First-principles data

cubic NbNi5 (F-43m) by OFR2 => volume 11.5 Å³ per atom
orthorhombic Cu2GeS3 (Imm2), +1.2% uniaxial strain along [001] by r2SCAN+rVV10 => volume 18.1 Å³ per atom
tetragonal SrIrFeB2 (I-4m2) by SevenNet-l3i5 (machine-learned potential) => volume 15.6 Å³ per atom
WSe3 (Im-3) by r2SCAN+rVV10+SOC => volume 22.1 Å³ per atom
orthorhombic Y2Ni2Ga (Immm) by PBEsol+U => volume 17.9 Å³ per atom
orthorhombic Ac2Lu2TeS5 (Amm2) by r²SCAN => volume 26.4 Å³ per atom
MgCd3S4 (P3m1), +1.5% uniaxial strain along [0001] by HSEsol => volume 24.2 Å³ per atom
ZrCo2P2 (P-3m1) by MACE-MPA-0 (machine-learned potential) => volume 14.1 Å³ per atom